Crystal, Symmetry, System, Theory, avg. transverse strain εT [%]
hexagonal Co₉Fe, "P-6m2, No. 187", +4.5% uniaxial strain along [1-100], PBE, -1.272
rhombohedral diiron trisulfide (Fe₂S₃), "R-3c, No. 167", -3% uniaxial strain along [0001], PBEsol, 0.771
rhombohedral ordered Hf₀.₆Zr₀.₄N, "R-3m, No. 166", -3% uniaxial strain along [010], PBE, 0.836
hexagonal Al₃InC₃, "P-6m2, No. 187", +1.5% uniaxial strain along [1-100], PBEsol, -0.504
hexagonal ordered GaTe₀.₅Se₀.₅, "P-6m2, No. 187", +0.8% uniaxial strain along [1-100], PBE+D3(BJ), -0.159
rhombohedral TiVCN, "R3m, No. 160", +2% uniaxial strain along [1-100], PBEsol, -0.437
rhombohedral Hg₃Ca₂Ge, "R-3m, No. 166", +3% uniaxial strain along [11-20], PBE, -1.046
trigonal AlGa₂As₂Sb, "P3m1, No. 156", +0.5% uniaxial strain along [11-20], r2SCAN, -0.112
tetragonal HfBa₂O₄, "I4/mmm, No. 139", -1% uniaxial strain along [001], PBEsol, 0.235
trigonal ordered Cd₀.₃₇₅Zn₀.₆₂₅S, "P3m1, No. 156", +3% uniaxial strain along [1-100], r2SCAN, -0.899
rhombohedral ordered Sn₀.₅Ge₀.₅, "R-3m, No. 166", +0.75% uniaxial strain along [11-20], PBE, -0.188
hexagonal diamond Si, P63/mmc, +1.6% uniaxial strain along [0001], r2SCAN, -0.211
WN, P63/mmc, +0.75% uniaxial strain along [1-100], PBE, -0.184
hexagonal ordered Si₀.₂₅Ge₀.₇₅, "P-6m2, No. 187", +1% uniaxial strain along [1-100], PBEsol, -0.195
hexagonal ordered Ta₀.₅Nb₀.₅Co₃, "P-6m2, No. 187", +1.2% uniaxial strain along [0001], PBEsol, -0.293
BaSrTi2O6, P4/mmm, -0.8% uniaxial strain along [001], PBE, 0.209
CaCu5-type LaCo5, P6/mmm, +1% uniaxial strain along [1-100], PBEsol, -0.361
1T-stannic sulfide, -, +2% uniaxial strain along [1-100], PBE+D3(BJ), -0.575
tetragonal FeLaSi, "P4/nmm, No. 129", -0.5% uniaxial strain along [110], PBEsol, 0.120
trigonal Mg₂CaSb₂, "P-3m1, No. 164", -1% uniaxial strain along [11-20], PBE, 0.261
tetragonal ordered HfSn₀.₅Si₀.₂₅Ge₀.₂₅O₄, "P-4m2, No. 115", +0.8% uniaxial strain along [110], r2SCAN, -0.318
rhombohedral CoMn₃Si₄, "R3, No. 146", -2% uniaxial strain along [0001], PBE, 0.477
trigonal MoW₂ZrN₄, "P3m1, No. 156", +2% uniaxial strain along [11-20], r2SCAN, -0.493
trigonal Se, P3221, -3% uniaxial strain along [1-100], PBE+D3(BJ), 0.788